Within r2SCAN+SOC, a (110)-oriented surface of Ba-Zn compound Ba$_2$Zn (No. 139) (5.7 Å thick layer) is found to have a DOS within ~0.2 eV of E$_F$ of 1.179 states/eV per atom.

A (0001)-oriented surface of Ti-Zn compound TiZn$_3$ (No. 194) (4.3 Å thick layer) was studied in PBEsol, where its DOS within ~0.2 eV of E$_F$ equals 0.788 states/eV per atom.

$\mathrm{Cd_{Zn}}$ in CaZnF$_5$ (calcium zinc fluoride) (No. 15) (sublattice concentration 1/4) was studied in HSEsol, where its DOS within ~0.4 eV of E$_F$ equals 0.340 states/eV per atom.

the W-Ni compound WNi$_4$ (No. 12) was studied in HISS (remark: doubtful: it relaxed to a cell whose proportions differ from the given one's by over 8%), where its DOS within ~0.4 eV of E$_F$ equals 0.356 states/eV per atom, its spin polarisation in the vicinity of the Fermi level equals -7.00 % and its maximum atom-resolved spin moment equals 0.975 μB.

A (110)-oriented surface of OsSbTe (No. 14) (8.9 Å thick layer) was studied in LDA (remark: doubtful: it includes the strain energy of another functional's geometry), where its surface energy equals 1.73 J m⁻².

Within PBEsol, Cs$_2$NaFeH$_6$ (cesium sodium iron hydride) (No. 164) is found to have a magnetic moment of 0.10 μ_B/atom.

Within r2SCAN, KCuHfS$_3$ (potassium copper hafnium sulfide) (No. 63) is found to have a formation energy per atom of -1.50 eV/atom.

Y$_7$Pd$_2$Se$_2$ (yttrium palladium selenide) (No. 44) was studied in MACE-MPA-0 (machine-learned potential), where its formation energy per atom equals -0.98 eV/atom.

the Ag-Au-Al compound Ag$_4$Au$_4$Al (No. 8) was studied in r2SCAN+SOC, where its volume per atom equals 17.0 Å³ per atom.

Within LDA, CrAlF$_6$ (chromium aluminum fluoride) (No. 148) is found to have a reciprocal of the direction-averaged inverse hole effective mass of 5.295 mₑ and a maximum atom-resolved spin moment of 2.931 μB.

Ag5In4 (P-1) was studied in HSE06, where its DOS within ~0.4 eV of E$_F$ equals 0.289 states/eV per atom.

A neutral H interstitial in GaB4P4Sb (I-4) (30-atom cell) was studied in HSE06, where its calculated width of the largest electronic gap close to E$_F$ equals 1.043 eV and its calculated highest occupied to lowest unoccupied eigenvalue gap equals 0.000 eV.

An ultrathin sheet of CdSbI (No. 11) (1L) was studied in SevenNet-l3i5+D3(BJ) (machine-learned potential), where its cleaving energy equals 0.23 J m⁻².

Within HISS+SOC, an ultrathin sheet of WMoS$_3$Se (No. 26) (2L) is found to have a calculated band gap of 1.70 eV.

Within r2SCAN, neutral $\mathrm{Mg_{Al}}$ in Mg$_2$GaAl$_3$O$_8$ (magnesium gallium aluminum oxide) (No. 160) (56-site supercell, all Δμ = 0 relative to the elemental phases) is found to have a ΔE$_f$ of 3.88 eV.

Within r2SCAN, the Co-Al compound CoAl$_5$ (No. 164) is found to have a volume per atom of 14.6 Å³ per atom.

A (010) film of Ca2PbSnO6 (about 12 Å thick (on the ordered crystal's own axes)) was studied in r2SCAN, where its ionization energy equals 6.43 eV.

Neutral $\mathrm{S_{i}}$ in Hf$_3$TiS$_2$Se$_6$ (No. 156) (48-atom supercell) was studied in r2SCAN+D3(BJ), where its largest displacement magnitude among host-lattice atoms equals 0.324 Å.

$\mathrm{Sr_{Y}}$ (next to 12 Y) in Ca-Y compound CaY$_3$ (No. 187) (sublattice concentration 1/27) was studied in r2SCAN, where its substitution energy E$_{sub}$ equals 0.91 eV.

Within r2SCAN, Sr substituting for K in CsKO2 (C2/c) (1 in 8) is found to have a total magnetic moment per cell of 1 μB and a maximum atom-resolved spin moment of 0.034 μB.

$\mathrm{Sr_{Ba}}$ in Ba$_2$MgZn$_3$Si$_4$ (barium magnesium zinc silicide) (No. 115) (sublattice concentration 1/8) was studied in r2SCAN, where its substitution energy E$_{sub}$ equals -0.02 eV.

Within PBEsol, $\mathrm{W_{Ga}}$ in corundum-type Ga$_2$O$_3$ (sublattice concentration 1/16) is found to have a total magnetic moment per cell of 2.926 μB and a maximum atom-resolved spin moment of 1.462 μB.

The (100) surface of Ta4CS5 (C2/m) (21.9 Å film) was studied in r2SCAN, where its nearest-neighbor distance averaged over all atoms equals 2.314 Å, its extent of the slab's atomic coordinates along the surface normal equals 19.95 Å and its separation of the closest pair of atoms equals 2.059 Å.

Within PBEsol, HfZrTi$_3$N$_5$ (hafnium zirconium titanium nitride) (No. 107) is found to have a DOS within ~0.4 eV of E$_F$ of 0.401 states/eV per atom, a Voigt–Reuss–Hill shear modulus of 181.0 GPa, a Hill-averaged Young's modulus of 446.9 GPa, an elastic stiffness coefficient c$_{11}$ of 521.4 GPa, an elastic stiffness coefficient c$_{12}$ of 211.8 GPa and an elastic stiffness coefficient c$_{13}$ of 119.6 GPa.